Simulation summary

When SiC (space group P6<sub>3</sub>mc) (4H polytype, uniaxial strain perpendicular to (11-20), fixed lateral lattice parameters) is calculated with r²SCAN, the bond distance r_Si–C (bond with the largest elongation, ε<sub>tensile</sub> = 15%) is 2.061 Å, the bond distance r_Si–C (bond with the largest elongation, ε<sub>tensile</sub> = 18%) is 2.102 Å, the bond distance r_Si–C (bond with the largest elongation, ε<sub>tensile</sub> = 21%) is 2.145 Å, the bond distance r_Si–C (bond with the largest elongation, ε<sub>tensile</sub> = 24%) is 2.189 Å, the bond distance r_Si–C (bond with the largest elongation, ε<sub>tensile</sub> = 27%) is 2.235 Å and the bond distance r_Si–C (bond with the largest elongation, ε<sub>tensile</sub> = 30%) is 2.280 Å.